Computed values

TASK run on Sr₂CaMg₃ (space group P4/mmm), (110) surface plane, slab thickness = 11.5 Å finished: work function φ = 2.5 eV
MS0 run on Hf₂V₃Co (space group R3̄m), neutral boron interstitial, 24-site supercell finished: electronic density of states near the Fermi level (within about 0.4 eV) = 0.931 states/eV per atom
rVV10 run on Bi₂Sb₄STe₈ (space group P1), bismuth-site arsenic (next to 2 S and 4 Te), site fraction 1/4 finished: substitution energy E_sub = 0.7 eV
GGA-PBEsol run on NiAu2 (space group C2/m), (001) surface, 20.1 Å film finished: surface energy γ = 1.3 J m-2
GGA-PBEsol run on Fr₂MgF₄ (space group I4/mmm), (100) surface plane, slab thickness = 10.5 Å finished: IP = 5.8 eV
r²SCAN run on Ba₂TaAs₃ (space group Cmcm), (100) surface plane, slab thickness = 12.8 Å finished: work function φ = 2.0 eV
HSE run on TaNb₆C₃N₄ (space group Cm), neutral vacant niobium site (site 4 of 6), 42-atom simulation cell, with respect to the elemental phases (remark: doubtful: it includes the strain energy of another functional's geometry) finished: E_f = 4.6 eV
MACE-MPA-0 (machine-learned potential) run on V3CoNi2Si3 (space group P3m1), (11-20) surface, 5.6 Å film finished: surface energy γ = 1.4 J m-2
optPBE-vdW run on MnAu₃ (space group P6₃/mmc), (0001) surface plane, slab thickness = 7.0 Å (remark: not the ground state) finished: work function φ = 5.0 eV
HSE run on Heusler Co₂FeSi, cobalt-site zinc, site fraction 1/16 finished: electronic density of states near the Fermi level (within about 0.4 eV) = 0.156 states/eV per atom, spin polarisation of the electronic states near the Fermi level = 45.38 %, M_tot per cell = 47.23 Bohr magnetons, maximum spin magnetic moment on a single atom = 3.341 Bohr magnetons
r²SCAN+SOC run on ScNbGe (space group P4/nmm), (001) surface plane, slab thickness = 7.4 Å finished: work function φ = 2.5 eV
DFT-LDA run on Mg₈Bi (space group I4/mmm), (100) surface plane, slab thickness = 14.6 Å finished: work function φ = 3.6 eV
SevenNet-0 (machine-learned potential) run on Ti₃MoGa₂ (space group Cmmm), (100) surface plane, slab thickness = 8.5 Å finished: surface energy γ = 1.8 J m-2
HSE run on Sc₂PdSi₂, (100) thin film, around 13 Å in thickness, indices relative to the ordered structure's axes, outermost Sc exchanged for Mg finished: work function φ = 4.1 eV
r²SCAN+rVV10 run on BeCu2SnTe4 (space group I-4), Bi substituting for Te, 1 in 16 finished: substitution energy E_sub = 1.3 eV
r²SCAN run on Mn₂Cr₃GaS₈ (space group R3̄m), neutral vacant chromium site, 28-site supercell finished: M_tot per cell = 1.992 Bohr magnetons, maximum spin magnetic moment on a single atom = 4.029 Bohr magnetons
GGA-PBEsol run on Na₂MgZrSe₄ (space group P2/m) finished: a-axis length = 6.768 Å, unit cell dimension b = 3.901 Å, lattice parameter c = 7.227 Å, density = 4.372 g/cm^3, average nearest-neighbour interatomic distance = 2.755 Å, cell angle beta (conventional cell) = 108.1 deg
DD-r²SCANH run on Ca₂MgO₃ (space group P3̄m1), oxygen-site sulfur (next to 3 Ca and 3 Mg), site fraction 1/12 finished: calculated maximum gap around the Fermi energy = 6.640 eV, calculated HOMO-LUMO gap = 6.640 eV
PET-OMat-S (machine-learned potential) run on NbNiSi₂ (space group P4/nmm), neutral vacant silicon site (8-fold site), 32-atom simulation cell, with respect to the elemental phases finished: E_f = 2.1 eV
MACE-MPA-0 (machine-learned potential) run on YbCuBi (space group P63mc), (10-10) surface, 11.9 Å film finished: surface energy γ = 0.8 J m-2
vdW-DF3-opt1 run on CsZnAs (space group P6̄m2) (remark: doubtful: it includes the strain energy of another functional's geometry) finished: ΔEf = -0.5 eV/atom
HSE run on Ni₆SiS₂ (space group I4mm), (100) surface plane, slab thickness = 6.9 Å (remark: doubtful: it includes the strain energy of another functional's geometry) finished: surface energy γ = 1.1 J m-2
PBEsol+DMFT run on ScNi₇ (space group P6̄m2), neutral vacant nickel site (site 2 of 3), 24-site supercell finished: largest lasting magnetic moment of any d shell in the paramagnetic regime = 0.255 Bohr magnetons, highest instantaneous on-site magnetic moment of the d electrons = 1.045 Bohr magnetons
CHGNet 0.3.0 (machine-learned potential) run on Rb₂SiF₆ (space group Fm3̄m), (110) surface plane, slab thickness = 11.9 Å finished: surface energy γ = 0.2 J m-2
HSE12s run on BaCuAs (space group P6₃/mmc), neutral copper self-interstitial, 24-site supercell finished: electronic density of states near the Fermi level (within about 0.4 eV) = 0.230 states/eV per atom
rMS-RPBEl run on ScHfAg (space group Pnma), (001) surface plane, slab thickness = 6.0 Å finished: work function φ = 3.5 eV
PBEsol+D3(BJ) run on SrBe₂PAs (space group I4mm), neutral vacant beryllium site, 25-site supercell finished: maximum spin magnetic moment on a single atom = 0.000 Bohr magnetons
RPA@r²SCAN run on Ba3SrS2H4 (space group Cm) finished: ΔEf = -1.4 eV/atom
GGA-PBEsol run on AuCu₃Al₂ (space group I4₁/amd) finished: ΔEf = -0.3 eV/atom
MACE-MPA-0 (machine-learned potential) run on Mg₂CdS₂Se (space group Cmc2₁), (010) surface plane, slab thickness = 10.7 Å finished: surface energy γ = 0.4 J m-2
GGA-PBEsol run on L12 ScRh₃, (111) surface plane, slab thickness = 4.5 Å finished: work function φ = 4.5 eV
r²SCAN run on La2AuCu4Si3 (space group C222), Ga substituting for Si (4-fold site), 1 in 9 finished: electronic density of states near the Fermi level (within about 0.4 eV) = 0.411 states/eV per atom